First-principles data

Compound	Space group	System	Functional	Remark	Result
w-AlN	-	vacancy–Sc complex (V_Al–Sc_Al), charge -1, spin 1, about Cs symmetry, nucleus: N with 2 Al at 1.79 Å and 1 Sc at 1.96 Å, 3.29 Å from the atom with the most spin	HSE06	-	spin-up minus spin-down p occupation in the atom's PAW sphere 0.087 electrons
baddeleyite (ZrO₂)	-	substitutional Au on the Zr site, charge +2, spin 1/2, about C1 symmetry, nucleus: O with 1 Au at 2.04 Å and 3 Zr at 2.19 to 2.42 Å, 2.71 Å from the atom with the most spin	HSE06	-	spin-up minus spin-down p occupation in the atom's PAW sphere 0.022 electrons
ordered Hf₀.₅Zr₀.₅O₂	Pc	H–Y complex (Hᵢ–Y_Hf), polar orthorhombic phase, Hf and Zr in alternate (001) planes, charge +1, spin 1/2, about C1 symmetry, nucleus: O with 2 Zr at 2.08 to 2.15 Å, 1 Hf at 2.17 Å and 1 Y at 3.06 Å, 2.74 Å from the atom with the most spin	HSE06	-	spin-up minus spin-down p occupation in the atom's PAW sphere 0.038 electrons
wurtzite GaN	-	F–Mn complex (Fᵢ–Mn_Ga), charge +2, spin 1/2, about Cs symmetry, nucleus: N with 1 Mn at 1.56 Å and 1 Ga at 2.03 Å, 1.56 Å from the atom with the most spin	HSE06	may be spin-contaminated	spin-up minus spin-down p occupation in the atom's PAW sphere -0.403 electrons
m-HfO₂	-	H–Sc complex (Hᵢ–Sc_Hf), charge +1, spin 1/2, about C1 symmetry, nucleus: O with 3 Hf at 2.05 to 2.13 Å, 2.72 Å from the atom with the most spin	HSE06	-	spin-up minus spin-down p occupation in the atom's PAW sphere 0.035 electrons
α-Al₂O₃	-	vacancy–Y complex (V_O–Y_Al), charge -1, spin 1/2, about C1 symmetry, nucleus: O with 4 Al at 1.84 to 2.07 Å, 3.19 Å from the atom with the most spin	HSE06	-	spin-up minus spin-down p occupation in the atom's PAW sphere 0.027 electrons
alpha-quartz SiO₂	P3₂21	Na–Sn complex (Naᵢ–Sn_Si), charge 0, spin 1/2, about C1 symmetry, nucleus: O with 2 Si at 1.61 to 1.62 Å, 3.46 Å from the atom with the most spin	HSE06	-	spin-up minus spin-down p occupation in the atom's PAW sphere 0.007 electrons
sinoite (Si₂N₂O)	-	substitutional Co on the Si site, charge -2, spin 3/2, about C1 symmetry, nucleus: N with 2 Si at 1.65 Å and 1 Co at 1.96 Å, 1.96 Å from the atom with the most spin, the higher in isotropic coupling's size of 2 such	HSE06	-	spin-up minus spin-down p occupation in the atom's PAW sphere 0.025 electrons
cubic Y₂O₃	Ia-3	F–Ca complex (F_O–Ca_Y), charge +1, spin 1/2, on the Y site with 6 O at a mean 2.28 Å, about C1 symmetry, nucleus: O with 4 Y at 2.26 to 2.34 Å, 2.86 Å from the atom with the most spin	HSE06	-	spin-up minus spin-down p occupation in the atom's PAW sphere 0.051 electrons
beta-Ga2O3	C2/m	Sr on Ga's site, charge +2, spin 3/2, on the Ga site with 6 O at a mean 2.00 Å, about Cs symmetry, nucleus: O with 3 Ga at 1.87 to 2.09 Å, 2.33 Å from the atom with the most spin, mean of 2 alike	HSE06	a lower, rearranged state exists; a state with opposed spins is lower; the ground state is unsure	spin-up minus spin-down p occupation in the atom's PAW sphere 0.323 electrons
rutile TiO₂	P4₂/mnm	vacancy–Mg complex (V_O–Mg_Ti), charge +1, spin 1/2, about C1 symmetry, nucleus: Ti with 5 O at 1.75 to 1.99 Å, 1.99 Å from the atom with the most spin	HSE06	this charge is never the stable one	spin-up minus spin-down p occupation in the atom's PAW sphere -0.004 electrons; atomic d spin population ρd (PAW sphere) -0.030 electrons
h-BN	P63/mmc	B on N's site next to a vacancy of N, at the measured lattice, charge 0, spin 1/2, about Cs symmetry, nucleus: N with 3 B at 1.39 to 1.44 Å, 2.51 Å from the atom with the most spin	HSE06	-	spin-up minus spin-down p occupation in the atom's PAW sphere 0.025 electrons
zircon (ZrSiO₄)	-	substitutional P on the Si site, charge -2, spin 1/2, about C1 symmetry, nucleus: O with 1 P at 1.66 Å and 2 Zr at 2.10 to 2.22 Å, 1.66 Å from the atom with the most spin	HSE06	this charge is never the stable one	spin-up minus spin-down p occupation in the atom's PAW sphere 0.063 electrons
MgO	Fm-3m	F on O's site next to Ti on Mg's site, charge 0, spin 3/2, about Cs symmetry, nucleus: O with 5 Mg at 2.00 to 2.11 Å and 1 Ti at 2.22 Å, 2.22 Å from the atom with the most spin, mean of 2 alike	HSE06	-	spin-up minus spin-down p occupation in the atom's PAW sphere 0.024 electrons